When B1 ZnO is calculated with DFT-PBEsol, the theoretical direct gap Eg,dir is 2.216 eV. Experimentally, ZnO (adamantine, P63mc) has a band gap of 3.3 eV (300 K).
When V2NbSb (Ama2) (on the lattice of Ti2NbSb) is calculated with DFT-PBEsol (remark: doubtful), the bulk resistivity at room temperature is 175 μΩ cm.
We ran DFT (r2SCAN) on Ba1 Bi2 Hf1 O8 (C2/m) (remark: without LO-TO splitting) and found that its highest-frequency Γ mode without LO–TO splitting is 739 1/cm.
When Cu1 Mo3 Ru2 (P4/mmm) is calculated with PET-MAD-S 1.6 (machine-learned potential) (remark: without LO-TO splitting), the highest-frequency Γ mode without LO–TO splitting is 240 1/cm.
When Au1 Hf2 Nb1 (P4/mmm) is calculated with RPA@r²SCAN, the ΔHf is -0.2 eV/atom.
We ran rev-vdW-DF2 on Li4AuNI2 (Immm) and found that its electron effective mass m* is 0.25 m0.
When Al1 F6 La1 (Fm-3m) is calculated with PBEsol+SOC, the ΔHf is -3.8 eV/atom.
We ran PET-MAD-S 1.6 (machine-learned potential) on AuGaTe2 (P1) and found that its G_VRH is 9.03 GPa, its E_Hill is 23.24 GPa, its Poisson's ratio (Voigt–Reuss–Hill average) is 0.287, its polycrystalline P-wave velocity is 2.054 km s⁻¹, its polycrystalline transverse sound velocity is 1.122 km s⁻¹ and its ΘD (elastic) is 119.6 K.
We ran DFT (r2SCAN) on Ba1 O4 Pb3 (I4mm) and found that its a is 5.855 Å, its ρ is 7.988 g/cm^3, its ⟨dNN⟩ is 2.339 Å, its shortest Ba–neighbor distance in the first coordination shell is 2.553 Å and its longest center-to-vertex distance in the Ba coordination polyhedron is 2.553 Å.
We ran MACE-MPA-0 (machine-learned potential) on Ir3 Ti5 (P4/mmm) and found that its bulk modulus K is 214 GPa.
When Rh1 Sc1 Ti1 (P4/nmm) (lattice parameters set to ScTiCu values) is calculated with hybrid DFT (HSE06), the theoretical energy gap is 0.0 eV.
We ran rVV10 on Mg1 Te4 Y2 (R-3m) (remark: without LO-TO splitting) and found that its highest-frequency Γ mode without LO–TO splitting is 225 1/cm.
When Ag2 Cu1 Zr1 (I-4m2) is calculated with DFT (r2SCAN), the ΔHf is 0.0 eV/atom.
When Cl6 Cs1 Li1 Te1 (P312) (at 6 GPa) is calculated with hybrid DFT (HSE06), the theoretical energy gap is 3.0 eV.
When Ba1 Sn1 Sr1 (F-43m) is calculated with DFT-PBEsol, the ΔHf is -0.6 eV/atom.
We ran optB88-vdW on BaAg2Ga3 (P6/mmm) (remark: doubtful) and found that its density of electronic states g(E) within roughly 0.2 eV on either side of the Fermi level is 0.432 states/eV per atom.